Task: estimate the r²SCAN+rVV10 result for the Ba₄Ag₂O(0 1 0) surface (P2₁/m) (11.7-Å-thick slab) (remark: doubtful: it includes the strain energy of another functional's geometry).
Answer: surface energy σ 0.46 J/m²

Task: estimate the r²SCAN result for a platinum substitutional on palladium in ScPdAg (I4mm) (1-in-9 replacement).
Answer: near-Fermi-level density of states (DOS, window half-width ≈ 0.4 eV) 0.509 states/eV per atom

Task: estimate the PBEsol result for V₃Cr₄ (R3m) (remark: without LO-TO splitting).
Answer: highest optical phonon frequency at Γ 330 1/cm

Q: What does OFR2 give for Ti3Pd5 (P4/mmm)?
A: The near-Fermi-level density of states (DOS, window half-width ≈ 0.4 eV) is 0.733 states/eV per atom.

Q: What does HSE06 give for LaTl₅S₄ (C2/m)?
A: The atomic volume is 32.2 Å³/atom.

Q: What does r²SCAN+D3(BJ) give for the (100) surface of AuAsO4 (I-4) (12.1 Å film)?
A: The electron affinity is 6.20 eV.

Task: estimate the HSE06 result for Cd substituting for In in Zn2In3AlO8 (R-3m) (1 in 6).
Answer: calculated maximum bandgap in the neighbourhood of the Fermi energy 2.335 eV, calculated gap between the highest occupied and lowest unoccupied levels 0.000 eV, total spin moment per cell 1 Bohr magnetons and maximum atom-resolved spin moment 0.157 Bohr magnetons

Q: What does PET-OMat-S (machine-learned potential) give for a neutral selenium vacancy (site 2 of 7) in W₃MoSSe₇ (Pm) (24-atom simulation cell, with respect to the elemental phases) (remark: doubtful: it includes the strain energy of another functional's geometry)?
A: The E_form is 2.88 eV.